Calculated properties

compound; space group; method; remark; calculated bandgap energy [eV]
PuCdBiSb; Pmmm; HSE06; -; 0.00
MgRuSi; Pnma; HSE06; -; 0.00
Y2Pt2Bi; P4/mbm; r2SCAN; -; 0.00
KNaAuSb; Amm2; HSE06; -; 0.91
CsRbAuBr; R3m; HSE06; -; 3.39
Ir2ZnAl; Fm-3m; r2SCAN; -; 0.00
K2Li4AsP; Pmm2; HSE06; -; 1.50
Ba4NpTa3O12; Im-3m; r2SCAN+U; -; 0.00
Cs3HoEr2Te6; C2/m; HSE06; 4f levels left out; 1.90
SmCuOTe; P4/nmm; HSE06; 4f levels left out; 2.19
Ba3Si6O9N4; P3; GW (G0W0@r2SCAN); -; 7.10
BaAg2In2; I4/mmm; r2SCAN; -; 0.00